Calculated properties

When holes in CIPSe [P-31c] is calculated with r²SCAN + SOC (remark: The undoped crystal's own electrons and holes change the coefficient by 10 μV/K or more up to 10¹⁹ per cm³ at 600 K and up to 10²⁰ at 900 K, and the second set's often at heavier doping and lower temperature too. Those values, of which some even have their sign reversed, hang on the gap, and on giving electrons and holes the same relaxation time. r2SCAN usually makes a gap too narrow), the highest power factor over relaxation time (600 K) is 18 ×10¹⁰ W/(m K² s).